Formula  Space group  Theory  K0 [GPa]
Cr1 N2 Nb1  P-6m2  PBE  265
Ag1 As1 Cl1  P-3m1  r2SCAN+rVV10  30
B2 Fe1 Nb2  P4/mbm  r2SCAN  247
B1 Er2 Ir6  Fm-3m  PBE  230